First-principles data

CH3CHCHC adsorbed on the Ni/Si-terminated NiSi(111) surface by rev-vdW-DF2 => shortest C–Si bond length between adsorbate and surface 1.89 Å, shortest C–Ni bond length between adsorbate and surface 1.92 Å, maximum C-C bond length within the adsorbate 1.53 Å, longest carbon-hydrogen bond length in the adsorbate 1.11 Å
CH2* on the Ni-terminated δ-Ni2Si(100) surface (axes b < a < c) by rev-vdW-DF2 => shortest C–Si bond length between adsorbate and surface 1.85 Å, shortest C–Ni bond length between adsorbate and surface 1.97 Å, adsorbate C–H bond length 1.10 Å
SiC adspecies on the Si termination of C54 TiSi2(111) by rev-vdW-DF2 => shortest C–Si bond length between adsorbate and surface 1.88 Å, shortest C–Ti bond length between adsorbate and surface 2.26 Å, minimum Si(ads)-Si(surf) bond distance 2.49 Å, shortest Si–Ti bond length between adsorbate and surface 2.79 Å, adsorbate C–Si bond length 1.90 Å
Si-terminated NiSi2(111) slab with adsorbed cyclo[C(CHCH3)CHCHCHCH] by rev-vdW-DF2 => shortest C–Si bond length between adsorbate and surface 2.01 Å, maximum C-C bond length within the adsorbate 1.53 Å
CH2C(CH)C(CH2)CH2 adsorbate on Ru/Si-terminated RuSi(110) in the CsCl structure by rev-vdW-DF2 => shortest C–Si bond length between adsorbate and surface 1.86 Å, shortest C–Ru bond length between adsorbate and surface 2.22 Å, maximum C-C bond length within the adsorbate 1.48 Å
CH2CHCH adsorbed on Si-terminated TaSi2(10-12) by rev-vdW-DF2 => shortest C–Si bond length between adsorbate and surface 1.84 Å, shortest C–Ta bond length between adsorbate and surface 2.35 Å, longest carbon-hydrogen bond length in the adsorbate 1.11 Å, maximum C-C bond length within the adsorbate 1.48 Å
Pt(CH3)3Cp adsorbed on Si-terminated PtSi(011) (axes b < a < c) by rev-vdW-DF2 => shortest C–Si bond length between adsorbate and surface 2.12 Å, longest platinum-carbon bond length in the adsorbate 2.36 Å, maximum C-C bond length within the adsorbate 1.48 Å
CHCHCHCCH/CoSi2(111) (Si-terminated) by rev-vdW-DF2 => shortest C–Si bond length between adsorbate and surface 1.88 Å, shortest C–Co bond length between adsorbate and surface 2.07 Å, adsorbate C–H bond length 1.10 Å, maximum C-C bond length within the adsorbate 1.45 Å
CH2C–ScSi(010) adsorption system (scandium/silicon surface termination, Miller indices in the c < a < b setting) by rev-vdW-DF2 => shortest C–Si bond length between adsorbate and surface 1.88 Å, shortest C–Sc bond length between adsorbate and surface 2.31 Å, shortest H–Sc bond length between adsorbate and surface 2.19 Å, intra-adsorbate C–C bond length 1.48 Å, longest carbon-hydrogen bond length in the adsorbate 1.14 Å
CF3 on clean Si(100)-p(2×2) with buckled dimers, molecularly adsorbed at 0.85 per nm² by r2SCAN+rVV10 (remark: at best metastable, as a reacted form is lower in r2SCAN+rVV10) => shortest bond from adsorbate C to surface Si 1.94 Å, largest change in C-F bond length on adsorption 0.042 Å
CH3CCH adsorbed on Si-terminated hexagonal MoSi2(10-11) by rev-vdW-DF2 => shortest C–Si bond length between adsorbate and surface 1.87 Å, shortest C–Mo bond length between adsorbate and surface 2.35 Å, adsorbate C–H bond length 1.10 Å, maximum C-C bond length within the adsorbate 1.51 Å
CCN adsorbed on Si-terminated IrSi(011) (axes b < a < c) by rev-vdW-DF2 => shortest C–Si bond length between adsorbate and surface 1.87 Å, shortest C–Ir bond length between adsorbate and surface 2.16 Å, shortest N–Si bond length between adsorbate and surface 1.89 Å, intra-adsorbate C–C bond length 1.35 Å, adsorbate C–N bond length 1.22 Å
SiH3CH2CHCH2 adsorbed on Si-terminated MnP-type RhSi(011) (axes b < a < c) by rev-vdW-DF2 => shortest C–Si bond length between adsorbate and surface 1.94 Å, maximum C-C bond length within the adsorbate 1.57 Å, adsorbate C–Si bond length 1.89 Å, longest silicon-hydrogen bond length in the adsorbate 1.54 Å
adsorbed CH3CH2CH2 on the silicon-terminated (210) surface of HfSi (indexed with b < c < a) by rev-vdW-DF2 => shortest C–Si bond length between adsorbate and surface 1.98 Å, shortest C–Hf bond length between adsorbate and surface 2.78 Å, shortest H–Hf bond length between adsorbate and surface 2.21 Å, maximum C-C bond length within the adsorbate 1.54 Å
CHC_ad on the mixed Co–Si termination of CoSi(100) already covered by Si adatoms at an areal density of 15.4 nm⁻², 1.17 nm² of surface per periodic cell by rev-vdW-DF2 (remark: the surface itself rearranges) => shortest C–Si bond length between adsorbate and surface 1.82 Å, shortest C–Co bond length between adsorbate and surface 2.29 Å, intra-adsorbate C–C bond length 1.52 Å, adsorbate C–H bond length 1.10 Å